- an S vacancy with added H near the interface of amorphous HfO2 on monolayer WS2, 1.5 Å into the monolayer WS2 from interface 1: HSE06+D3(BJ) (remark: one site in one model; one charge is only metastable; this method missed its lab check) ε(-2/-3) − E_VBM (monolayer WS2) 2.85 eV